Calculated properties

Formula & Symmetry & System & Theory & Remark & Result \\
\hline
hexagonal close-packed W & - & - & DFT (PBEsol) & - & DOS within ~0.2 eV of EF 0.991 states/eV per atom \\
DyPtBi & F-43m & - & r2SCAN meta-GGA & not the ground state & DOS within ~0.2 eV of EF 2.545 states/eV per atom; average electron speed at the Fermi level 0.514 10⁵ m/s; spin polarisation near the Fermi level -94.03 %; largest on-site spin moment 4.725 μ_B \\
Cd3GeO4 & Cm & - & r2SCAN+rVV10 & - & DOS within ~0.2 eV of EF 0.156 states/eV per atom \\
LaScTiBiO6 & Pm & - & RPBE & doubtful & DOS within ~0.2 eV of EF 0.043 states/eV per atom \\
VSn2S6 & - & two-dimensional (2D) nanosheet, under an in-plane biaxial strain of +2% & DFT (PBE) & - & DOS within ~0.2 eV of EF 0.363 states/eV per atom; spin polarisation near the Fermi level 94.54 %; largest on-site spin moment 0.890 μ_B \\
AuIn2Sn2Sb & R3m & under biaxial strain of +1.2% in the (0001) plane & TPSS & - & DOS within ~0.2 eV of EF 0.429 states/eV per atom \\
IrCo2Ni & R-3m & - & revPBE & not the ground state & DOS within ~0.2 eV of EF 1.365 states/eV per atom; average electron speed at the Fermi level 2.751 10⁵ m/s; spin polarisation near the Fermi level -50.31 %; largest on-site spin moment 1.796 μ_B \\
KNaFe4As4 & Cmmm & no spin & r2SCAN+rVV10 & - & DOS within ~0.2 eV of EF 1.046 states/eV per atom \\
PdCo5 & P-6m2 & under biaxial strain of -1.2% in the (11-20) plane & DFT (PBE) & - & DOS within ~0.2 eV of EF 0.917 states/eV per atom; spin polarisation near the Fermi level -65.72 %; largest on-site spin moment 1.754 μ_B; energy difference ΔE with respect to the unstrained lattice 3.669 meV/atom; average in-plane stress (σxx + σyy)/2 (tensile > 0) -4.166 GPa \\
Co3Pd2Ge2Si3 & Cmmm & - & AM05 & doubtful & DOS within ~0.2 eV of EF 0.543 states/eV per atom \\
Nb6AlSb & Pm-3 & - & DFT (PBEsol) & - & DOS within ~0.2 eV of EF 1.331 states/eV per atom \\
Pt2SSeTe2 & P3m1 & - & PW91 & - & DOS within ~0.2 eV of EF 0.498 states/eV per atom \\